Computed values

compound, space group, case, method, ΔH relative to P3121 [meV per atom]
Se, C2/m, at 1.5 GPa, PBE+D3(BJ), 80.67
SiO2, P3221, at 9 GPa, DFT-PBEsol, 0.000
aluminium antimonate, C222₁, under 1.5 GPa, PET-OMat-S (machine-learned potential), 20.99
boron orthophosphate, I4̄, under 15 GPa, DFT-PBEsol, 18.20